{"compound": "Ni(dmap)2 adsorbed on Ni/Si-terminated NiSi(111)", "system": "dmap: 1-dimethylamino-2-propoxide", "method": "rev-vdW-DF2", "remark": "some starts fell apart, so it may be short-lived", "Bader charge on the adsorbate (net) [e]": -1.61, "Δφ on adsorption at 1.54 nm² per adsorbate [eV]": -1.28}